short-circuited RuAl(001)/Ga0.67Sc0.33N(0001)/RuAl(001) capacitor with a wurtzite film and Al-terminated electrodes, 8 cation planes thick, ordered alloy with zigzag chains of the rarer cation, CsCl-type RuAl strained to fit the film, abrupt single-domain model / RPBE on r2SCAN+rVV10 geometries (remark: the same calculation in HSE06 missed its lab check) / Schottky barrier for electrons ΦBn (P away from the contact): 1.10 eV / n-type Schottky barrier with polarisation pointing towards the interface: 0.89 eV / Schottky barrier for holes ΦBp (P away from the contact): 2.08 eV / φBp at the interface where P points from the film into the electrode: 2.29 eV